Calculated properties

- SnZnSeTe [P3m1]: DFT-PBE effective mass of electrons 0.33 m0